Simulation summary

Formula	Symmetry	Theory	Result
Pd4PtAg	Fddd	DFT (r2SCAN)	closest Pd–Pt contact distance 2.74 Å; closest Pd–Ag contact distance 2.77 Å
GdIrBN	P4/nmm	DFT (r2SCAN)	DOS at the Fermi level (SOC included) 0.14 per eV per atom
Cs2SrNb6Cl18	R-3	r2SCAN+rVV10	closest Nb–Cl contact distance 2.46 Å; closest Sr–Cl contact distance 2.88 Å; closest Cs–Cl contact distance 3.46 Å
DyAsS	Pnma	DFT (r2SCAN)	volume 20.7 Å3/atom
SrV(BO3)2	P-1	r2SCAN+U	stiffness coefficient c45 -2.0 GPa; stiffness coefficient c46 -18.3 GPa; stiffness coefficient c56 -21.0 GPa
C6H9NO5S	P21	r2SCAN+rVV10	stiffness coefficient c44 9.8 GPa; stiffness coefficient c55 6.5 GPa; stiffness coefficient c66 6.6 GPa; stiffness coefficient c15 -0.5 GPa; stiffness coefficient c25 -0.9 GPa; stiffness coefficient c35 -4.4 GPa
CdFeTeO6	P42nm	r2SCAN+U	DOS at the Fermi level (SOC included) 0.27 per eV per atom
La4Rh2Zn5	P2/m	DFT (r2SCAN)	width of the photon-energy range with hyperbolic dispersion 0.00 eV; average interband ε₂ between 800 and 2500 nm 45
Rb2PdBr4	P4/mmm	hybrid DFT (HSE06)	calculated E_gap 2.67 eV
SrMnZr2N4	Cmcm	DFT (r2SCAN)	mean Bader atomic volume of strontium 16.3 Å3; mean Bader atomic volume of manganese 9.6 Å3; mean Bader atomic volume of zirconium 11.3 Å3; mean Bader atomic volume of nitrogen 14.5 Å3
Hf	Cmcm	DFT (r2SCAN)	electron occupation of the 5d subshell per hafnium atom 3.1; EF-referenced center of mass of the occupied Hf 5d partial DOS -1.63 eV
Sr2AgAu4Zn3	P-4m2	DFT (r2SCAN)	DOS at the Fermi level (SOC included) 0.43 per eV per atom
CaNi5B2	Immm	DFT (r2SCAN)	E_form -0.30 eV/atom
Hf3Ru3Ge2Si	P-62m	DFT (r2SCAN)	mean Bader effective charge QB of Hf 1.69 e; mean Bader effective charge QB of Ru -0.93 e; mean Bader effective charge QB of Ge -1.20 e; mean Bader effective charge QB of Si 0.13 e
Ag4Au3Ga2	C2/m	DFT (r2SCAN)	optical reflectivity R at 450 nm 70 %; optical reflectivity R at 550 nm 77 %; optical reflectivity R at 633 nm 79 %; optical reflectivity R at 650 nm 79 %
Mn2InTaO6	R3	r2SCAN+U shifted to the HSE06 gap	no(589 nm) 2.13; real part of the refractive index for E ∥ c at 589 nm 2.08